When H* on I-precovered, Al/Rh-terminated RhAl(110) (4.9 I/nm²) (1.01 nm² cell) is calculated with rev-vdW-DF2, the sum of net atomic Bader charges over the adsorbate is -0.34 e, the adsorption-induced work function shift Δφ is -0.05 eV and the harmonic ν_max of the adsorbate is 1070 cm^-1.
We ran HSE on a sulfur–vacancy defect pair (S_O–V_O) in alpha-quartz SiO2 (charge +1, spin 1/2, about C1 symmetry, nucleus: Si with 3 O at 1.61 to 1.62 Å and 1 S at 2.10 Å, 3.45 Å from the atom with the most spin) (remark: this charge is never the stable one; the isotropic part lacks core polarization) and found that its ²⁹Si A-tensor principal component of least magnitude is -29.4 MHz, its ²⁹Si hyperfine parameter A2 (principal values ordered by magnitude) is -29.5 MHz and its largest-magnitude principal value of the ²⁹Si hyperfine tensor is -36.1 MHz.
We ran ωB97X-D3(BJ) on gaseous RhH(EtCp)(OH)(CO) and found that its net dipole moment is 3.21 D.
When the reaction Rh(EtCp)(cod)* → Rh(cyclo[CCH2CH2CHCHCH2CH2CH])(EtCp)* + H* on Rh(211) precovered with 7.9 NH per nm² (1.78 nm² cell, cod: 1,5-cyclooctadiene) is calculated with rev-vdW-DF2, the stretched C-H bond length in the TS geometry (bond breaking) is 1.60 Å, the magnitude of the TS imaginary frequency with the slab atoms held fixed is 838 cm^-1, the net adsorbate charge at the transition state from Bader analysis is -0.12 e and the ZPE correction to the forward barrier is -0.17 eV.
When the recoil ejection of HfCl3 from the surface of chlorinated monoclinic HfO2(-111) with 2.3 terminal Cl per nm² and 6.9 bridging Cl per nm² (kick along the outward normal to the group HfCl3 as a whole with ligands that it shared with its neighbours, which has 4 Hf-O and 5 Cl-Hf bonds to the surface and whose Hf lies 2.16 Å below the highest atom, 1.31 nm² cell at 0 K, one trajectory after a recoil of 17.21 eV) is calculated with r2SCAN molecular dynamics (remark: may be off, as the trajectory didn't conserve energy well), the upward displacement of the HfCl3 after 15.9 fs is 0.53 Å, the upward displacement of the HfCl3 after 32.57 fs is 1.03 Å, the upward displacement of the HfCl3 after 52.89 fs is 1.56 Å, the upward displacement of the HfCl3 after 73.44 fs is 2.05 Å, the upward displacement of the HfCl3 after 97.57 fs is 2.55 Å and the upward displacement of the HfCl3 after 124.53 fs is 3.02 Å.
When the reaction Sc(N(CH3)2)3* → Sc(CH3NCH2)(N(CH3)2)2* + H* on Al/Sc-terminated Al3Sc(111) precovered with 10.3 H per nm² (2.03 nm² cell) is calculated with rev-vdW-DF2, the stretched C-H bond length in the TS geometry (bond breaking) is 2.03 Å, the magnitude of the TS imaginary frequency with the slab atoms held fixed is 71 cm^-1, the net adsorbate charge at the transition state from Bader analysis is -0.41 e and the ZPE correction to the forward barrier is -0.12 eV.
When the product complex of the gas-phase abstraction Rh(EtCp)(CO)2 + F → Rh(cyclo[C(CHCH3)CHCHCHCH])(CO)2 + HF (doublet) is calculated with PBE0-D3(BJ)//ωB97X-D3(BJ) (remark: not checked against measurements), the enthalpy change from the free reactants at 298 K is -226.1 kJ/mol.
When a sulfur-for-oxygen substitution in alpha-Ga2O3 [R-3c] is calculated with r²SCAN, the Bader charge on S for defect charge state q = +4 is 1.21 e.
When the gas-phase protolysis Ru(acac)3 + HCl → Ru(acac)2Cl + Hacac (Hacac: acetylacetone (enol), acac: acetylacetonate) is calculated with transition-state theory with Eckart tunneling on PBE0-D3(BJ)//ωB97X-D3(BJ) (remark: the same calculation in ωB97M-V missed its lab check on rates), the common logarithm of the high-pressure limiting rate coefficient in cm³ molecule⁻¹ s⁻¹ at 100 °C is -24.8, the common logarithm of the high-pressure limiting rate coefficient in cm³ molecule⁻¹ s⁻¹ at 200 °C is -22.5, the common logarithm of the high-pressure limiting rate coefficient in cm³ molecule⁻¹ s⁻¹ at 300 °C is -21.0 and the common logarithm of the high-pressure limiting rate coefficient in cm³ molecule⁻¹ s⁻¹ at 400 °C is -19.9.
We ran LC-ωPBE-D3(BJ)/SMD//B3LYP-D4 on Si-C bond cleavage of SiF3-CH=CH2 by OH⁻ (aq), a model cluster for low-k dielectric films, pristine or plasma-treated (3 further explicit waters, etchant at 1 mol/L, associative path) (remark: this method missed its lab check; the change with temperature is unreliable) and found that its log10 of the reaction rate per bond in 1/s from the Eyring equation at 80 °C with 1 M etchant is -6.6.
We ran r2SCAN+rVV10 on Re/Pd(111) (single adatom) (remark: this method missed its lab check on metal adatoms; functionals disagree on its spin; the slab's magnetism may be an artefact) and found that its adatom binding energy relative to the free atom (negative = bound) is -4.273 eV.
We ran HSE06 ΔSCF on r2SCAN geometries on a Ga atom (neighbours O at 1.81, 1.84, 1.87 and 1.88 Å; nearest metal Zn at 2.68 Å) in amorphous Ga-Zn mixed oxide with a molar Ga-to-Zn ratio of 1:2 (defect-free, quenched sample 6) (remark: not checked against measurements; a learned potential made the glass) and found that its EB(Ga 2p) − ⟨EB(Ga 2p, defect-free film)⟩ is 0.14 eV.
We ran LAK on r2SCAN geometries on an In atom (neighbours O at 2.13, 2.13, 2.21, 2.22, 2.28 and 2.30 Å; nearest metal Zn at 2.87 Å; 4.97 Å from the defect) at an O vacancy with one H 2.0 Å away (charge 0; as H on metal; the missing O was bonded to 1 In, 1 Ga and 1 Zn; the metals nearest to the vacant site are Ga at 1.7 Å, In at 2.3 Å, Zn at 2.6 Å, Zn at 2.9 Å and Ga at 3.4 Å) in amorphous In-Ga-Zn oxide (In:Ga:Zn = 2:1:1) (remark: not checked against measurements; a learned potential made the glass; the isotropic part lacks core polarization; this form is never the stable one in HSE06) and found that its isotropic part of the ¹¹⁵In hyperfine tensor is 72.2 MHz, its smallest-magnitude principal value of the ¹¹⁵In hyperfine tensor is 69.2 MHz, its ¹¹⁵In A-tensor principal value (middle by absolute value) is 69.6 MHz and its largest-magnitude principal value of the ¹¹⁵In hyperfine tensor is 77.8 MHz.
When platinum impurity atoms dissolved in Re [P63/mmc] is calculated with r²SCAN (remark: this method missed its lab check on differences between solutes), the equilibrium Ea for diffusion via vacancies, from the ground-state site is 5.41 eV.
When HNMe2 adsorbed on Ge(100)-(2×1), with one SH and one H on each dimer, and every SH on the same side of the row (coverage 0.78 per nm², reacted: C2H8N (with H from the surface, unbound)) is calculated with ωB97M-V//r2SCAN+rVV10 (remark: not checked against measurements; other products may be lower), the reactive adsorption energy E_ads vs. gas-phase adsorbate (more negative = stronger binding) is -0.68 eV.
When amorphous indium gallium zinc oxide (In:Ga:Zn = 2:2:1 in atomic ratio) with interstitial hydrogen (168-atom sample no. 8) is calculated with HSE06 + transition-state theory with r2SCAN prefactors (remark: a learned potential made the glass; the activation energy is too high, to judge by measurements), the log10 of the defect diffusivity in cm²/s, charge +1, 100 °C is -15.2, the log10 of the defect diffusivity in cm²/s, charge +1, 200 °C is -12.3, the log10 of the defect diffusivity in cm²/s, charge +1, 300 °C is -10.5 and the log10 of the defect diffusivity in cm²/s, charge +1, 400 °C is -9.2.
We ran r2SCAN with HSE06 band edges on Ag on Dy's site in Dy2O3 [Ia-3] (on the 8a site with 6 O neighbours at a mean 2.28 Å, in the growth that favours it most, with chemical potentials relative to the elements of 0 eV for Ag and -7.83 eV for Dy) (remark: the guest's 4f shell is frozen; not checked against measurements) and found that its formation energy at the VBM for charge state +2 is 0.36 eV, its formation energy at the VBM for charge state +1 is 1.20 eV, its formation energy at the VBM for charge state 0 is 2.46 eV, its formation energy at the VBM for charge state -1 is 4.48 eV, its formation energy at the VBM for charge state -2 is 7.09 eV and its formation energy at the VBM for charge state -3 is 12.92 eV.
We ran r2SCAN+rVV10//rev-vdW-DF2 on incoming O atom adsorbed on Ru(10-15) with 8.9 O per nm² already on the surface (1.69 nm² cell) (remark: the same calculation in rev-vdW-DF2 missed its lab check on clean surfaces; the layer rearranges into a lower form than its reference; the search may have missed a lower arrangement of the layer) and found that its formation energy relative to H2O(g) and H2(g) is 0.27 eV.
When WCl adsorbed on Si-terminated tetragonal WSi2(112) precovered with 12.1 Si per nm² (1.24 nm² cell) is calculated with r2SCAN+rVV10//rev-vdW-DF2 (remark: the same calculation in rev-vdW-DF2 missed its lab check on clean surfaces), the formation energy E_f with respect to solid tungsten and gaseous HCl and H2 is -0.82 eV and the shift in adsorption energy vs. the clean surface (positive if weaker) is 0.34 eV.
When a supported Nb_2 cluster on θ-TaN(0001) terminated by a complete NH layer at the next N positions (unreacted with the surface) is calculated with GGA-PBEsol (remark: the same calculation in r2SCAN+rVV10 missed its lab check; rests on an intact structure that is metastable against reacting with the surface; an idealized termination), the ΔE(upright or heaped − flat-lying) is 2.59 eV.
When the reaction SiHCl3* → SiHCl2* + Cl* on Si-terminated MnP-type RhSi(011) (axes b < a < c) precovered with 3.8 PF3 per nm² (1.58 nm² cell) is calculated with optB88-vdW//rev-vdW-DF2 (remark: the same calculation in rev-vdW-DF2 missed its lab check on clean surfaces' barriers; the clean surface's value is doubtful; it binds differently on the clean surface), the change in apparent activation energy relative to the clean surface, both measured from the gas phase is 1.17 eV.
When an O atom (bonded to 2 In and 1 Ga at 1.86 to 2.28 Å) in amorphous In-Ga mixed oxide with a molar In-to-Ga ratio of 2:1 (defect-free, quenched sample 5) is calculated with r²SCAN (remark: such values missed their lab check; a learned potential made the glass), the oxygen-17 quadrupolar coupling C_Q is 4.62 MHz and the asymmetry ηQ of the quadrupole coupling tensor is 0.19.
When an O vacancy near the SiO2/strained-Si0.75Ge0.25(110) interface, strain set by Si (0.3 Å into the amorphous SiO2 from interface 1, at a site bonded to 2 Si) is calculated with TASK (remark: one site in one model; shallow levels aren't counted), the defect charge q stable over the whole Si0.75Ge0.25 bandgap is 0.00 e.
We ran ωB97M-V//ωB97X-D3(BJ) on gas-phase HCl activation by Ru(PF3)4 through oxidative addition to yield RuHCl(PF3)4 (remark: this method missed its lab check on transition metals' reaction enthalpies) and found that its heat of reaction ΔH at 298 K is -187.6 kJ/mol, its ΔrG(100 °C, 1 bar) is -129.7 kJ/mol, its ΔrG(200 °C, 1 bar) is -113.8 kJ/mol, its ΔrG(300 °C, 1 bar) is -98.0 kJ/mol and its ΔrG(400 °C, 1 bar) is -82.3 kJ/mol.